[rev-vdW-DF2] In3Sc2Os (P4/mmm, No. 123): atomic volume = 22.3 Å3/atom
[DFT-r2SCAN] CaPtTe (I41md) (remark: without LO-TO splitting): highest optical phonon frequency at Γ = 194 cm-1
[DFT (LDA)] ordered Lu2Si0.5Ge1.5O7 (R-3m, No. 166) (remark: doubtful: it includes the strain energy of another functional's geometry): heat of formation = -3.10 eV atom⁻¹
[TM] NaAgTe (Cmme, No. 67): harmonic average of the effective mass of holes over crystal directions = 0.813 m_0
[DFT-HSE06] Rh2O3(II)-type indium sesquioxide, +0.75% uniaxial strain along [010]: theoretical E_gap = 2.45 eV; vs observed: unstrained In2O3 (bixbyite): band gap = 2.7 eV (approximate, at zone centre, ARPES)
[rev-vdW-DF2] Ba2CaWO6 (C2/m), -1% uniaxial strain along [001]: strain-induced change in total energy = 0.837 meV per atom, longitudinal stress in uniaxial tension (+) or compression (−) = -1.789 GPa
[DFT-PBEsol] Pb2MgS3 (P-3m1, No. 164): heat of formation = -0.82 eV atom⁻¹
[DFT (LDA)] Ba2SrRuO6 (I4/m), -1.5% biaxial strain in the (001) plane (remark: not the ground state): net spin moment = 0.19 Bohr magnetons per atom
[rev-vdW-DF2] HgP2 (C2/m, No. 12): atomic volume = 22.3 Å3/atom
[OFR2] WCu5Al4 (P4/mmm), on the lattice of WRu5Al4: density of states within about 0.2 eV of the Fermi energy = 0.303 states/eV per atom
[MACE-MPA-0 (machine-learned potential)] Hf4TaW3Si4 (I-42m, No. 121), -2.25% biaxial strain in the (001) plane: strain-induced change in total energy = 22.72 meV per atom, average in-plane normal stress (+ tensile, − compressive) = -9.573 GPa
[HISS] Sn2GeSi (I212121): harmonic average of the effective mass of holes over crystal directions = 0.085 m_0
[DFT-HSE06] Nb2BAs (P63/mmc, No. 194): density of states within about 0.2 eV of the Fermi energy = 0.251 states/eV per atom, modulus of rigidity (Hill average) = 136.9 GPa, isotropic Young's modulus in the Voigt–Reuss–Hill (VRH) scheme = 337.5 GPa, C11 = 332.8 GPa, C12 = 129.5 GPa, C13 = 147.1 GPa
[DFT-PBEsol] Ta2P3 (P-6m2): B_0 = 162 GPa
[SOGGA] HfNb4 (Fmmm, No. 69): atomic volume = 18.0 Å3/atom
[MACE-MPA-0 (machine-learned potential)] K2AsBr5 (C2, No. 5): atomic volume = 42.8 Å3/atom
[r²SCAN+D3(BJ)-ATM] LaPdGeN (P4/nmm): atomic volume = 17.4 Å3/atom
[DFT-PBEsol] Ca2BiSb2 (Immm, No. 71) (remark: without LO-TO splitting): highest optical phonon frequency at Γ = 186 cm-1
[DFT-PBEsol] SrPb5Te6 (C2/m), at 1.5 GPa: lowest zone-center optical phonon frequency (negative if imaginary) = 34.39 cm-1
[DFT-r2SCAN] Sc2GaN3 (P3m1, No. 156), on the lattice of In2GaN3: mean NN distance = 2.060 Å, average nearest-neighbor distance at the 4-coordinate Sc site = 2.119 Å
[MACE-MPA-0 (machine-learned potential)] CsLaO2 (P63/mmc, No. 194): lowest zone-center optical phonon frequency (negative if imaginary) = 31.31 cm-1
[DFT (LDA)] Ir4CuAl3 (P4/mmm, No. 123): theoretical E_gap = 0.00 eV
[DFT-r2SCAN] NaTlInNbTe4 (I222, No. 23): harmonic average of the effective mass of holes over crystal directions = 0.488 m_0
[DFT-r2SCAN] MgCd3S2Te2 (Cm): atomic volume = 29.2 Å3/atom